Calculated properties

| Crystal | System | Method | Remark | Maximum total electron-impact ionization cross section [Å²] |
|---|---|---|---|---|
| gaseous GeBr2I2 | name: dibromodiiodogermane | binary-encounter-Bethe (BEB) theory on G0W0 levels//ωB97X-D3(BJ) | this method missed its lab check | 22.5 |